Computed values

Ca2Pd2Pt (C2/c, monoclinic) | r2SCAN meta-GGA | unscreened Drude plasma energy: 3.08 eV | lowest unscreened intraband plasma energy over electric-field directions: 2.66 eV | lowest-energy plasmon: 8.05 eV | localized surface plasmon resonance quality factor −ε1/ε2 at 633 nm: 0.04 | solar absorptance of an opaque sample: 47 % | T_lum (film thickness 10 nm): 31 %
CsWCl6 (R-3) | r2SCAN+U+rVV10 | Cs 5p electron count per atom (filled states): 6.0 | VBM-referenced center of mass of the occupied Cs 5p partial DOS: -6.71 eV | W 5d electron count per atom (filled states): 4.1 | Cl 3p electron count per atom (filled states): 5.4 | VBM-referenced center of mass of the occupied Cl 3p partial DOS: -2.43 eV